First-principles data

When the point defect Cd(Na) (site 1 of 2) in monoclinic Na4KCl5 (space group #12) (site fraction 1/12) is calculated with PBE+D3, the net spin magnetic moment per cell is 1 μB and the maximum atom-resolved spin moment is 0.367 μB.
We ran PBE on the point defect Co(Mn) (site 1 of 2) in low-temperature Al11Mn4 (site fraction 1/8) and found that its net spin magnetic moment per cell is 1.997 μB and its maximum atom-resolved spin moment is 1.488 μB.
We ran PBEsol on a neutral La vacancy in rhombohedral AlLaO3 (space group R-3c) (40-atom cell) (remark: doubtful: the moment doesn't fit the electron count, so bands are partly filled on this k-mesh) and found that its net spin magnetic moment per cell is 1.581 μB and its maximum atom-resolved spin moment is 0.072 μB.
We ran r²SCAN+D3(BJ) on the point defect Sb(Cd)^× in a sheet of Cd2SbPS6 (periodic cell with 30 atoms) (remark: doubtful) and found that its net spin magnetic moment per cell is 0.500 μB and its maximum atom-resolved spin moment is 0.031 μB.
We ran rev-vdW-DF2 on the point defect Mo(S)^× in trigonal MoSeS (space group #164) (biaxial ε∥ = +3.6%, (0001) plane in the ordered lattice's basis, cell size 24 atoms) and found that its net spin magnetic moment per cell is 2.001 μB and its maximum atom-resolved spin moment is 1.188 μB.
We ran PBEsol on the point defect Sb(Se)^× (next to 3 Sb) in a sheet of BiSbSe3 (with +1.5% equibiaxial in-plane strain applied to a 35-atom cell) (remark: doubtful) and found that its net spin magnetic moment per cell is 0.446 μB and its maximum atom-resolved spin moment is 0.033 μB.
When Ga substituting for Si in α-quartz SiO2 (space group P3221) (11.1% Ga) is calculated with PBEsol, the net spin magnetic moment per cell is 1 μB and the maximum atom-resolved spin moment is 0.144 μB.
We ran PBE0 on the point defect Sn(In) in CrVO4-type VInO4 (25% Sn substitution) (remark: doubtful) and found that its net spin magnetic moment per cell is 0.249 μB and its maximum atom-resolved spin moment is 0.067 μB.